Simulation summary

We ran HSEsol on CaZnIn(OH)S₃ (P3̄m1) and found that its calculated least direct gap is 0.12 eV, its calculated band gap with spin-orbit coupling is 0.09 eV, its density is 3.78 g/cm³ and its energy above competing phases is 146 meV/atom.
When ZrPt₂ (Pnma) is calculated with r2SCAN, the shear modulus is 71 GPa and the Young's modulus is 192 GPa.
When Pt₄Ge₃Te₅ (P1) (without spin polarization) is calculated with r2SCAN+rVV10, the energy of formation is -0.4 eV/atom.
We ran r2SCAN on a (211) slab of LiCu₃ (Pm3̄m) and found that its surface energy is 1.4 J/m2.